Simulation summary

compound, space group, case, functional, electron work function [eV]
orthorhombic HoScOs, Pnma, (102) surface, r²SCAN, 3.16